Computed values

r2SCAN+rVV10 gives the reaction Cl* + SiMe3(NMe2) → NMe2* + SiMe3Cl (SiMe3(NMe2) = (dimethylamino)trimethylsilane) on α-cristobalite SiO2(101) slab terminated with chlorine at 4.9 atoms/nm² (1.63 nm² periodic slab model) (remark: this method missed its lab check on barriers) an activation barrier (from the adsorbed state) of 1.61 eV and a transition-state energy (relative to the separated reactants) of 1.20 eV.